Q: What does DD-r²SCANH give for BaGa2O4 [No. 4]?
A: The calculated E_gap is 6.51 eV.

Task: estimate the GAM result for ordered Cd0.25Hg0.5Zn0.25Te [No. 115].
Answer: ΔH_f -0.19 eV per atom